First-principles data

Formula, Space group, Case, Method, Remark, Result, measured
In4Al2P5Sb, Pm, "-4.5% uniaxial strain along [001], other dimensions held", PET-OMAD-S (machine-learned potential), -, "E(ε) − E(0) 19.30 meV atom⁻¹; uniaxial stress (+ tensile, − compressive) -5.596 GPa", -
zinc-blende InP, -, "(001)-plane biaxial strain: +2%, cell clamped out of plane", GW (G₀W₀@LDA), -, calculated band gap 0.98 eV, "unstrained InP (sphalerite, F-43m): band gap 1.35 eV (at Γ)"
monoclinic ordered MoS₁.₇₅Se₀.₂₅, Cm, +0.8% (100) biaxial strain, r2SCAN+D3(BJ), -, atomic volume 18.4 A^3/atom, -
Fe3NiSi8, Pmmm, -, GGA-PBE, -, "near-Fermi-level density of states (DOS, window half-width ≈ 0.4 eV) 0.568 states/eV per atom", -
orthorhombic O4 Sn1 Ti1, Cmmm, -, HSEsol, -, calculated lowest direct band-gap energy E_dir 3.195 eV, -
WRu2Al, Fm-3m, -, SevenNet-l3i5 (machine-learned potential), without LO-TO splitting, highest optical phonon frequency at Γ 238 1/cm, -
BaPbTi2O6, Amm2, at 3 GPa, GGA-PBEsol, -, longest Pb–neighbour distance in the first coordination sphere 2.909 angstrom; volume change -2.333 %, -
orthorhombic ordered Mo₀.₇₅W₀.₂₅Se₂, Pmm2, -0.75% (010) biaxial strain, GFN1-xTB (tight binding), -, harmonic mean of the directional hole effective masses 1.034 mₑ; E(ε) − E(0) 1.179 meV atom⁻¹; average in-plane stress (σxx + σyy)/2 (tensile > 0) -1.277 GPa, -
NiIn2S4, Fd-3m, -, r²SCAN, -, calculated band gap 0.00 eV, -
monoclinic Hg2 Te3 Zn1, C2, -, PET-OMat-S (machine-learned potential), -, Hill shear modulus 10.45 GPa; VRH Young's modulus 25.74 GPa, -
RuCoGa2, P4/mmm, -, GGA-PBEsol, doubtful: it includes the strain energy of another functional's geometry, ΔEf -0.31 eV per atom, -
rhombohedral Bi1 Fe2 In1 O6, R3, -, RPBE, -, magnetic moment per atom 0.00 Bohr magnetons per atom, -